DFT results

## Au4In2SnSb (space group I4/mmm), Pb substituting for Sn, 1 in 4
MACE-MPA-0 (machine-learned potential) results
substitutional energy: 0.24 eV

## Zr2TiGeO8 (space group P2), Sb(Ge) defect, 1 out of 4
r²SCAN+rVV10 results
substitutional energy: 1.71 eV

## manganese cobalt boride Mn2Co21B6 (space group Fm-3m), Zn(Co) defect (3-fold site), 1 out of 21
SOGGA11 results
remark: doubtful: it includes the strain energy of another functional's geometry
substitutional energy: 0.62 eV

## A15 V3Ir (space group Pm-3n), Sb(Ir) defect, 1 out of 8
GGA-PBEsol results
substitutional energy: 1.56 eV

## YSb4Te7 (space group P-3m1), Pb substituting for Sb (3-fold site), 1 in 12
DFT-LDA results
remark: doubtful: it includes the strain energy of another functional's geometry
substitutional energy: -1.11 eV

## cesium zinc phosphide CsZn4P3 (space group P4/mmm), Se(P) defect (8-fold site), 1 out of 12
MS-B86bl results
remark: doubtful: it includes the strain energy of another functional's geometry
substitutional energy: 0.01 eV

## strontium zinc oxide Sr2ZnO3 (space group Pnma), P(O) defect (site 1 of 3), 1 out of 24
BLYP+D3(BJ) results
remark: doubtful: it includes the strain energy of another functional's geometry
substitutional energy: 5.40 eV

## Y-Pd-Au-Al compound Y2PdAu3Al4 (space group P-4m2), Fe(Pd) defect, 1 out of 4
r²SCAN results
substitutional energy: 1.85 eV